Calculated properties

crystal, symmetry, theory, incompressibility [GPa]
Ba3Sr2CaS6, #12, r2SCAN+rVV10, 51
InTi4N3, #194, r2SCAN, 203
Na5Nd4Ge4O16F, #82, r2SCAN, 92
BaCoF5, #12, r2SCAN+U, 61
Ba3Al2P4, #62, r2SCAN+rVV10, 47
BiP, C2/m, r2SCAN+rVV10, 36
BaMgCu2, #194, r2SCAN, 39
Mg2Ru7O18, P-1, r2SCAN, 124